Computed values

- LiGa in Fd-3m, neutral Li vacancy, 32-atom cell: DFT (PBEsol) average DOS within approximately ±0.4 eV of the Fermi level 0.103 states/eV per atom